Calculated properties

* reaction CH₃C(CH₂)CH₃* + O* → CH₃C(CH₂)CH₂* + OH* on the Mo(110) surface: r2SCAN+rVV10//rev-vdW-DF2 (remark: the same calculation in rev-vdW-DF2 missed its lab check) activation barrier from the separately adsorbed reactants 1.25 eV
* monoclinic HfO₂, La substituting for Hf, net spin moment: 2 μB for charge +1, 1 μB for charge 0: HISS (remark: the same atoms are lower as another defect; from an extrapolated curve; such values missed their lab check) relaxation energy (charge +1, from the geometry of charge 0) 1.27 eV, Huang Rhys factor (charge +1, from the geometry of charge 0) 34
* α-quartz SiO₂(0001) surface with 9.7 geminal OH groups per nm², etch step (*O)2SiF2 + CH3F(g) → (*O)SiF3 + *OCH3 (CH3F breaking the Si-O back bond), supercell cross-section 1.44 nm²: r2SCAN+rVV10 (remark: charges from the smooth valence density) total Bader charge of the atoms that came from the gas (with the products adsorbed) -0.24 e
* Ti(CH₃)I₃* + H* → TiI₃* + CH₄* on γ-TiAl(110) (Al termination): harmonic transition-state theory on rev-vdW-DF2 (remark: this method missed its lab check on barriers) log10 of the forward rate constant in s⁻¹ (200 °C, per site at unit coverages) -2.7, log10 of the forward rate constant in s⁻¹ (300 °C, per site at unit coverages) 0.1, log10 of the forward rate constant in s⁻¹ (400 °C, per site at unit coverages) 2.1, log10 of the backward rate constant in s⁻¹ (300 °C, per site at unit coverages) -2.3
* formation of adsorbed EtCp and SiH₃ from adsorbed cyclo[C(CH₂CH₃)(SiH₃)CHCHCHCH] on CsCl-type RuSi(110) terminated by both ruthenium and silicon: RPBE//rev-vdW-DF2 (remark: it probably has a faster way to split) activation barrier from the adsorbed reactant 0.89 eV, energy of the transition state relative to the gas-phase reactant 0.29 eV
* amorphous indium gallium zinc oxide with an atomic ratio of In:Ga:Zn = 1:4:1, 21 non-hydroxyl O atoms (those within 4 Å of the defect) at an O vacancy holding two H (charge +2; as one H on metal and a hydroxyl; the missing O was bonded to 1 In and 2 Ga; nearest metals Ga at 1.6 Å, Ga at 2.0 Å, In at 2.6 Å, Ga at 3.2 Å and Ga at 3.3 Å): DFT (r2SCAN) (remark: not checked against measurements; a learned potential made the glass; without the cell's charged background, about 0.2 eV higher per unit of positive charge) mean initial-state O 1s binding-energy shift (relative to the same atoms without the defect) 0.09 eV
* bare Ru(0001), reaction TiCl4 → TiCl3* + Cl* at a full inhibitor layer of acetic acid (bound by AcOH → C2H3O2* + ½ H2; 7.6 per nm²), 1.57 nm² cell, gas at 10 Pa: transition-state theory on optB88-vdW//r2SCAN+rVV10 (remark: not checked against measurements; the adsorbed precursor is ionized, so this holds only at about one per cell; the inhibitors move aside, over an unknown barrier; with estimated vibrations) log10 of the rate constant of the reaction from the adsorbed state in s⁻¹ (250 °C) -10.6
* amorphous InGaZnO4 of low density (5.24 g/cm³), O atom (bonded to 1 In, 1 Ga and 1 Zn; 3.72 Å from the defect) at interstitial H (charge -1; as H on metal; nearest metals Zn at 1.7 Å, Zn at 1.8 Å, Ga at 3.3 Å, In at 3.5 Å and In at 3.6 Å): LAK on r2SCAN geometries (remark: such values missed their lab check; a learned potential made the glass; usually not the lowest form at this charge; includes a lasting rearrangement of the glass) quadrupole coupling C_Q of ¹⁷O 4.04 MHz